Calculated properties

- TiH(NH)F/TiN(100) with mixed N/Ti termination: rev-vdW-DF2 shortest bond from adsorbate Ti to surface N 1.93 Å, shortest bond from adsorbate Ti to surface Ti 2.83 Å, shortest bond from adsorbate F to surface Ti 2.29 Å, shortest bond from adsorbate H to surface Ti 1.94 Å, shortest bond from adsorbate N to surface Ti 2.16 Å, Ti-F bond length within the adsorbate 1.92 Å